Computed values

A neutral Ca-on-Sn antisite in Ca3SnSe4 (Pmmm) (32-atom cell) was studied in HSE06@PBE, where its theoretical widest gap near the Fermi level equals 1.847 eV and its theoretical gap between filled and empty levels equals 1.847 eV.

The (110) facet of CoNiGeSi (Pmm2, no. 25) (4.4 Å film) was studied in r²SCAN (remark: doubtful: the cells may differ in a second way, such as a distortion that only some of them made, so their differences needn't come from the stated change), where its density of states within about 0.2 eV of the Fermi level equals 0.830 states/eV per atom.

Within r²SCAN, W replacing Ta in TaNbC2 (R-3m, no. 166) (1 in 8) is found to have a density of states within about 0.4 eV of the Fermi level of 0.332 states/eV per atom.

Within r²SCAN, the (001) facet of YSc2N3 (Cmcm, no. 63) (4.7 Å film) is found to have an ionization potential of 3.2 eV.